Task: estimate the HSE result for B₂MnNiO₆ [R-3].
Answer: calculated direct gap Eg^dir 3.39 eV